Relaxed structures from a DFT study of Mn on Si's site at the perfect 60° dislocation in Si (Fd-3m)

They can include metastable forms and reference structures, such as a clean host or a free molecule. Learned potentials proposed many of the starting structures, and made any amorphous part.

The defect in the dipole's cell (MnSi575, net moment 3 μB), relaxed in r2SCAN:
576
Lattice="18.2425 -18.9558 -1.0481 21.6862 18.9558 0.6063 0 0 15.3992" pbc="T T T"
Si 23.814 -0.398 -0.151
Si 17.626 -2.763 -0.057
Si 25.94 0.46 -0.131
Si 19.814 -16.202 -0.001
Si 22.102 -15.403 0.016
Si 15.476 -3.601 0.006
Si 22.11 -3.555 -0.025
Si 24.319 -2.733 0.001
Si 15.457 -15.433 0.056
Si 15.629 -13.082 0.121
Si 22.271 -13.034 0.066
Si 17.837 -12.252 0.079
Si 24.546 -12.269 0.11
Si 17.887 -9.892 0.1
Si 24.594 -9.873 0.109
Si 20.099 -9.085 0.079
Si 13.492 -6.841 0.137
Si 20.049 -6.721 0.05
Si 26.843 -6.643 0.128
Si 15.635 -5.956 0.082
Si 22.261 -5.922 0.053
Si 29.096 -3.295 0.149
Si 11.296 -3.182 0.139
Si 13.524 -9.162 0.162
Si 26.85 -9.071 0.171
Si 29.095 -5.752 0.192
Si 11.321 -9.898 0.324
Si 31.533 -2.626 0.345
Si 10.892 -0.933 0.328
Si 32.195 -0.309 0.415
Si 9.124 -6.152 0.469
Si 38.786 -0.426 0.502
Si 34.475 0.406 0.497
Si 6.911 -6.801 0.589
Si 9.142 -3.865 0.579
Si 4.99 -2.749 0.748
Si 34.914 2.742 0.716
Si 30.5 3.858 0.677
Si 32.991 6.748 0.857
Si 5.433 -0.414 0.962
Si 7.709 0.309 1.034
Si 1.139 0.41 0.965
Si 30.764 6.122 0.963
Si 8.401 2.619 1.131
Si 28.597 9.845 1.112
Si 26.489 6.701 1.245
Si 29.026 0.863 1.269
Si 10.844 3.29 1.345
Si 10.843 5.744 1.3
Si 26.422 9.047 1.272
Si 13.088 9.062 1.32
Si 24.306 13.058 1.341
Si 17.683 5.911 1.443
Si 24.312 5.927 1.414
Si 13.096 6.635 1.367
Si 19.895 6.707 1.443
Si 19.841 9.07 1.406
Si 15.344 9.863 1.378
Si 22.053 9.872 1.379
Si 22.099 12.232 1.392
Si 15.389 12.259 1.371
Si 17.664 13.021 1.411
Si 24.459 15.411 1.411
Si 15.631 2.726 1.506
Si 17.842 3.546 1.53
Si 24.479 3.58 1.535
Si 17.828 15.39 1.455
Si 20.115 16.186 1.468
Si 22.328 2.744 1.576
Si 13.976 -0.459 1.677
Si 20.535 -0.415 1.747
Si 16.115 0.387 1.672
Si 28.47 3.02 1.707
Si 27.141 -0.34 1.792
Si 22.71 0.401 1.765
Si 18.747 -15.402 1.935
Si 18.755 -3.57 1.884
Si 14.376 -2.81 1.925
Si 20.94 -2.762 1.878
Si 16.506 -16.239 1.951
Si 18.924 -13.042 1.992
Si 14.562 -12.265 2.049
Si 21.164 -12.24 1.991
Si 21.216 -9.872 2.003
Si 16.788 -9.101 2.028
Si 23.454 -9.083 2.024
Si 16.734 -6.747 2.007
Si 23.416 -6.704 1.99
Si 18.919 -5.931 1.967
Si 25.649 -5.891 2.032
Si 12.363 -3.91 2.042
Si 25.536 -3.509 1.958
Si 27.779 -2.634 2.02
Si 14.601 -9.928 2.083
Si 27.975 -9.919 2.115
Si 30.228 -6.616 2.141
Si 12.431 -6.193 2.115
Si 32.518 -5.877 2.243
Si 10.229 -9.169 2.291
Si 32.638 -3.489 2.275
Si 34.984 -2.76 2.34
Si 31.18 0.692 2.265
Si 10.226 -6.868 2.356
Si 35.481 -0.427 2.417
Si 37.755 0.379 2.442
Si 5.866 -5.972 2.536
Si 8.124 -2.956 2.54
Si 5.938 -3.644 2.638
Si 31.558 2.985 2.605
Si 33.821 3.632 2.605
Si 10.845 -0.899 2.774
Si 34.037 5.948 2.751
Si 2.186 -0.401 2.888
Si 4.475 0.404 2.929
Si 8.566 -0.673 2.954
Si 4.952 2.741 2.987
Si 29.7 6.82 2.957
Si 29.691 9.124 3.018
Si 7.3 3.465 3.057
Si 7.42 5.857 3.092
Si 27.53 6.06 3.242
Si 9.71 6.6 3.201
Si 11.963 9.905 3.227
Si 25.327 9.894 3.191
Si 25.353 12.23 3.238
Si 12.153 2.625 3.326
Si 14.289 5.877 3.313
Si 23.199 6.726 3.33
Si 16.484 9.072 3.313
Si 23.143 9.077 3.297
Si 18.723 9.858 3.329
Si 18.774 12.227 3.333
Si 21.015 13.026 3.327
Si 14.402 3.494 3.394
Si 21.015 5.914 3.375
Si 16.524 6.691 3.354
Si 21.189 15.386 3.381
Si 23.433 16.216 3.362
Si 12.689 0.304 3.505
Si 18.999 2.749 3.482
Si 25.512 2.782 3.504
Si 21.183 3.556 3.475
Si 17.221 -0.424 3.641
Si 19.384 0.4 3.642
Si 27.564 3.764 3.631
Si 23.916 -0.397 3.713
Si 26.083 0.476 3.728
Si 19.82 -16.202 3.844
Si 22.105 -3.558 3.825
Si 17.635 -2.768 3.8
Si 15.412 -15.431 3.858
Si 22.102 -15.397 3.862
Si 22.27 -13.031 3.914
Si 17.832 -12.256 3.923
Si 17.883 -9.894 3.946
Si 20.096 -9.088 3.926
Si 20.046 -6.723 3.897
Si 15.638 -5.958 3.938
Si 22.259 -5.926 3.902
Si 15.488 -3.603 3.851
Si 11.221 -3 3.852
Si 24.32 -2.745 3.854
Si 15.618 -13.08 3.952
Si 24.544 -12.268 3.957
Si 24.591 -9.875 3.958
Si 13.538 -9.185 4.043
Si 26.848 -9.077 4.021
Si 13.51 -6.874 4.042
Si 26.837 -6.653 3.979
Si 29.088 -5.766 4.041
Si 29.077 -3.318 3.997
Si 11.331 -9.906 4.184
Si 31.502 -2.643 4.183
Si 32.064 -0.309 4.208
Si 9.136 -6.098 4.309
Si 34.396 0.41 4.313
Si 6.922 -6.758 4.434
Si 9.136 -3.8 4.405
Si 38.798 -0.434 4.351
Si 34.843 2.749 4.492
Si 5.015 -2.752 4.612
Si 30.764 3.779 4.715
Si 33.004 6.741 4.717
Si 1.129 0.412 4.807
Si 30.79 6.078 4.841
Si 5.532 -0.426 4.852
Si 7.877 0.288 4.971
Si 8.433 2.625 4.992
Si 28.597 9.89 4.968
Si 26.412 6.875 5.129
Si 26.388 9.18 5.126
Si 10.861 3.299 5.205
Si 10.85 5.749 5.155
Si 13.101 6.637 5.219
Si 13.09 9.063 5.172
Si 15.347 9.86 5.23
Si 22.053 9.877 5.229
Si 22.099 12.237 5.244
Si 15.393 12.253 5.223
Si 24.313 13.051 5.19
Si 17.677 5.91 5.295
Si 24.291 5.943 5.26
Si 19.891 6.707 5.295
Si 19.84 9.072 5.256
Si 17.667 13.014 5.261
Si 17.834 15.38 5.304
Si 24.474 15.408 5.268
Si 20.117 16.18 5.316
Si 15.617 2.727 5.355
Si 22.281 2.75 5.43
Si 17.832 3.542 5.385
Si 24.42 3.587 5.406
Si 13.845 -0.501 5.5
Si 16.011 0.378 5.508
Si 28.73 2.984 5.456
Si 20.548 -0.416 5.577
Si 22.71 0.409 5.581
Si 18.76 -3.572 5.738
Si 20.942 -2.763 5.73
Si 27.239 -0.323 5.716
Si 16.486 -16.232 5.764
Si 18.735 -15.405 5.767
Si 18.921 -13.044 5.837
Si 21.162 -12.243 5.84
Si 23.414 -6.706 5.841
Si 18.928 -5.931 5.819
Si 12.293 -3.736 5.806
Si 25.537 -3.51 5.811
Si 14.38 -2.81 5.763
Si 14.592 -12.275 5.906
Si 14.628 -9.949 5.943
Si 21.214 -9.874 5.853
Si 16.8 -9.096 5.879
Si 23.453 -9.087 5.874
Si 16.745 -6.742 5.858
Si 12.388 -6.062 5.932
Si 25.649 -5.893 5.884
Si 27.784 -2.642 5.876
Si 27.974 -9.917 5.966
Si 30.228 -6.614 5.993
Si 10.24 -9.142 6.132
Si 32.518 -5.873 6.089
Si 32.638 -3.483 6.116
Si 10.222 -6.84 6.196
Si 34.984 -2.757 6.179
Si 35.461 -0.42 6.232
Si 31.369 0.65 6.219
Si 37.746 0.383 6.271
Si 5.882 -5.958 6.397
Si 8.187 -2.949 6.414
Si 29.093 0.861 6.446
Si 5.983 -3.628 6.505
Si 33.997 3.626 6.5
Si 31.814 2.937 6.566
Si 34.071 5.951 6.606
Si 2.162 -0.402 6.721
Si 4.432 0.414 6.74
Si 4.946 2.746 6.829
Si 29.708 6.856 6.794
Si 8.769 -0.725 6.912
Si 7.296 3.478 6.899
Si 7.417 5.865 6.938
Si 29.7 9.155 6.86
Si 27.501 6.197 7.05
Si 9.708 6.605 7.05
Si 11.963 9.906 7.078
Si 25.318 9.929 7.08
Si 25.359 12.26 7.108
Si 12.159 2.596 7.188
Si 27.558 3.92 7.194
Si 14.288 5.872 7.168
Si 21.013 5.918 7.23
Si 16.523 6.688 7.208
Si 23.196 6.734 7.187
Si 16.484 9.069 7.166
Si 23.141 9.088 7.152
Si 18.724 9.856 7.182
Si 18.772 12.225 7.187
Si 21.012 13.024 7.18
Si 21.18 15.384 7.233
Si 23.42 16.212 7.206
Si 18.994 2.749 7.339
Si 25.56 2.798 7.317
Si 14.403 3.487 7.253
Si 21.173 3.558 7.342
Si 12.756 0.281 7.43
Si 17.222 -0.417 7.457
Si 23.824 -0.398 7.547
Si 19.398 0.401 7.473
Si 25.963 0.447 7.549
Si 17.628 -2.76 7.644
Si 19.803 -16.204 7.69
Si 15.501 -15.434 7.731
Si 22.095 -15.404 7.711
Si 15.479 -3.595 7.706
Si 22.106 -3.558 7.676
Si 24.314 -2.736 7.701
Si 15.641 -13.081 7.813
Si 22.268 -13.036 7.765
Si 24.544 -12.272 7.81
Si 17.845 -12.25 7.774
Si 17.891 -9.89 7.798
Si 24.592 -9.876 7.81
Si 20.101 -9.085 7.778
Si 13.501 -6.83 7.837
Si 20.049 -6.721 7.751
Si 26.842 -6.648 7.83
Si 15.643 -5.948 7.783
Si 22.26 -5.924 7.753
Si 11.3 -3.175 7.838
Si 13.543 -9.147 7.862
Si 26.849 -9.075 7.872
Si 29.095 -5.756 7.895
Si 29.093 -3.302 7.852
Si 11.344 -9.876 8.026
Si 31.538 -2.64 8.042
Si 10.893 -0.927 8.029
Si 32.235 -0.338 8.131
Si 9.129 -6.138 8.171
Si 38.78 -0.423 8.205
Si 34.507 0.393 8.201
Si 6.915 -6.78 8.293
Si 9.145 -3.854 8.281
Si 4.989 -2.747 8.447
Si 34.981 2.726 8.374
Si 30.808 3.852 8.523
Si 33.031 6.775 8.555
Si 5.431 -0.411 8.662
Si 7.707 0.309 8.734
Si 1.135 0.407 8.665
Si 30.817 6.136 8.672
Si 8.398 2.619 8.832
Si 28.599 9.871 8.826
Si 29.05 0.919 8.876
Si 28.67 3.173 9.032
Si 10.844 3.291 9.046
Si 10.843 5.745 9.001
Si 26.425 6.857 9.011
Si 13.089 9.063 9.023
Si 26.392 9.164 8.998
Si 17.684 5.913 9.148
Si 24.298 5.943 9.112
Si 13.097 6.636 9.069
Si 19.841 9.072 9.111
Si 15.345 9.865 9.08
Si 22.052 9.875 9.087
Si 22.097 12.235 9.097
Si 15.39 12.261 9.075
Si 17.665 13.023 9.112
Si 24.305 13.06 9.052
Si 24.457 15.413 9.116
Si 15.637 2.729 9.216
Si 17.85 3.549 9.249
Si 24.464 3.592 9.236
Si 19.896 6.708 9.152
Si 17.827 15.393 9.157
Si 20.114 16.188 9.169
Si 22.317 2.755 9.281
Si 13.978 -0.455 9.378
Si 20.545 -0.408 9.446
Si 16.117 0.39 9.374
Si 27.189 -0.282 9.498
Si 22.722 0.412 9.464
Si 18.75 -15.402 9.635
Si 18.76 -3.564 9.585
Si 14.379 -2.805 9.626
Si 20.944 -2.756 9.58
Si 16.512 -16.238 9.653
Si 18.925 -13.04 9.692
Si 14.589 -12.256 9.747
Si 21.165 -12.238 9.691
Si 21.218 -9.869 9.704
Si 16.8 -9.094 9.729
Si 23.457 -9.078 9.724
Si 16.741 -6.74 9.708
Si 23.421 -6.697 9.69
Si 18.925 -5.924 9.668
Si 25.655 -5.878 9.731
Si 12.366 -3.903 9.742
Si 25.547 -3.492 9.657
Si 27.787 -2.599 9.716
Si 14.617 -9.92 9.782
Si 27.974 -9.919 9.817
Si 30.227 -6.612 9.846
Si 12.438 -6.185 9.815
Si 32.517 -5.873 9.949
Si 31.184 0.707 9.944
Si 10.242 -9.156 9.988
Si 32.634 -3.484 9.984
Si 34.981 -2.758 10.044
Si 10.233 -6.858 10.056
Si 35.475 -0.425 10.14
Si 5.864 -5.962 10.242
Si 8.125 -2.952 10.242
Si 37.752 0.381 10.152
Si 5.937 -3.636 10.34
Si 31.844 2.925 10.328
Si 34.023 3.621 10.31
Si 34.074 5.951 10.444
Si 10.845 -0.897 10.475
Si 2.183 -0.4 10.592
Si 4.472 0.404 10.63
Si 29.727 6.832 10.649
Si 8.566 -0.67 10.655
Si 4.943 2.742 10.687
Si 29.705 9.135 10.718
Si 7.294 3.465 10.757
Si 7.418 5.857 10.793
Si 27.544 6.103 10.903
Si 9.708 6.6 10.901
Si 11.962 9.907 10.929
Si 25.321 9.916 10.943
Si 12.153 2.625 11.028
Si 27.633 3.791 10.984
Si 14.29 5.878 11.015
Si 23.207 6.724 11.045
Si 16.484 9.073 11.016
Si 23.144 9.078 11.005
Si 18.723 9.86 11.033
Si 18.773 12.229 11.036
Si 25.35 12.247 10.964
Si 21.014 13.028 11.031
Si 14.401 3.495 11.098
Si 21.023 5.915 11.084
Si 16.525 6.692 11.057
Si 21.187 15.389 11.084
Si 23.432 16.217 11.068
Si 12.689 0.305 11.205
Si 19.033 2.755 11.2
Si 25.579 2.819 11.183
Si 21.23 3.561 11.211
Si 17.228 -0.418 11.341
Si 19.393 0.405 11.342
Si 23.939 -0.375 11.41
Si 26.104 0.515 11.427
Si 22.117 -3.545 11.525
Si 17.639 -2.762 11.5
Si 19.812 -16.198 11.552
Si 15.457 -15.432 11.588
Si 22.097 -15.395 11.566
Si 22.269 -13.028 11.615
Si 17.838 -12.252 11.627
Si 17.889 -9.89 11.648
Si 20.102 -9.082 11.627
Si 20.053 -6.715 11.598
Si 15.644 -5.953 11.638
Si 22.267 -5.914 11.602
Si 15.492 -3.598 11.551
Si 11.221 -2.999 11.552
Si 24.333 -2.724 11.552
Si 15.626 -13.077 11.66
Si 24.543 -12.265 11.658
Si 24.593 -9.871 11.658
Si 13.55 -9.177 11.741
Si 26.848 -9.07 11.721
Si 13.516 -6.868 11.742
Si 26.84 -6.643 11.679
Si 29.087 -5.751 11.743
Si 29.078 -3.294 11.698
Si 11.345 -9.897 11.878
Si 31.494 -2.622 11.889
Si 32.002 -0.272 11.929
Si 9.137 -6.098 12.009
Si 34.366 0.417 12.031
Si 6.923 -6.754 12.132
Si 9.136 -3.8 12.105
Si 38.797 -0.43 12.059
Si 34.91 2.738 12.24
Si 5.014 -2.75 12.315
Si 30.953 3.777 12.313
Si 33.032 6.753 12.403
Si 1.127 0.416 12.511
Si 30.829 6.078 12.523
Si 5.532 -0.424 12.553
Si 7.877 0.288 12.672
Si 8.43 2.625 12.692
Si 28.603 9.895 12.663
Si 26.418 9.129 12.841
Si 10.857 3.298 12.904
Si 28.832 3.252 12.855
Si 10.848 5.749 12.854
Si 13.099 6.637 12.918
Si 26.474 6.807 12.862
Si 13.089 9.063 12.872
Si 15.345 9.862 12.931
Si 22.054 9.874 12.935
Si 22.1 12.235 12.947
Si 15.392 12.255 12.926
Si 24.312 13.055 12.91
Si 17.681 5.908 12.997
Si 24.328 5.936 12.963
Si 19.895 6.705 13
Si 19.841 9.07 12.959
Si 17.666 13.017 12.963
Si 17.831 15.384 13.008
Si 24.473 15.412 12.977
Si 20.114 16.184 13.019
Si 15.621 2.725 13.055
Si 17.84 3.541 13.087
Si 13.845 -0.503 13.2
Si 16.012 0.376 13.207
Si 22.408 2.771 13.156
Si 24.592 3.599 13.168
Si 20.561 -0.403 13.275
Si 22.727 0.418 13.28
Si 18.766 -3.566 13.438
Si 20.949 -2.752 13.428
Si 27.252 -0.232 13.439
Si 16.49 -16.232 13.502
Si 18.739 -15.401 13.487
Si 18.922 -13.04 13.544
Si 21.164 -12.237 13.543
Si 23.425 -6.689 13.541
Si 18.932 -5.925 13.519
Si 12.29 -3.742 13.506
Si 25.561 -3.47 13.51
Si 14.377 -2.813 13.463
Si 14.59 -12.272 13.61
Si 14.628 -9.947 13.645
Si 21.219 -9.866 13.554
Si 16.801 -9.094 13.581
Si 23.46 -9.074 13.574
Si 16.748 -6.739 13.559
Si 12.383 -6.068 13.631
Si 25.662 -5.864 13.583
Si 27.81 -2.569 13.579
Si 27.974 -9.915 13.665
Si 30.227 -6.61 13.69
Si 10.232 -9.158 13.825
Si 32.516 -5.865 13.789
Si 32.633 -3.472 13.817
Si 10.218 -6.853 13.894
Si 34.98 -2.752 13.884
Si 35.448 -0.412 13.938
Si 31.276 0.721 13.934
Si 37.739 0.386 13.977
Si 5.883 -5.963 14.097
Si 8.186 -2.953 14.114
Si 5.982 -3.632 14.205
Si 28.999 1.122 14.192
Si 33.992 3.637 14.216
Si 31.801 2.968 14.278
Si 34.067 5.959 14.31
Si 2.164 -0.397 14.422
Si 4.435 0.415 14.441
Si 4.947 2.747 14.53
Si 29.685 6.824 14.46
Si 29.694 9.129 14.543
Si 8.768 -0.728 14.612
Si 7.297 3.48 14.598
Si 7.418 5.867 14.637
Si 27.571 5.875 14.687
Si 9.708 6.606 14.749
Si 11.963 9.909 14.776
Si 25.34 9.889 14.785
Si 25.368 12.231 14.811
Si 12.155 2.593 14.885
Si 14.398 3.484 14.947
Si 14.286 5.87 14.866
Si 21.028 5.913 14.929
Si 16.521 6.687 14.906
Si 23.214 6.722 14.886
Si 16.482 9.067 14.864
Si 23.151 9.075 14.851
Si 18.721 9.856 14.881
Si 18.771 12.224 14.886
Si 21.01 13.024 14.879
Si 21.18 15.384 14.932
Si 23.418 16.22 14.909
Si 19.016 2.748 15.03
Si 21.207 3.553 15.031
Mn 28.045 3.555 14.956
Si 12.754 0.277 15.128
Si 25.789 2.853 15.141
Si 17.223 -0.419 15.155
Si 19.4 0.399 15.17
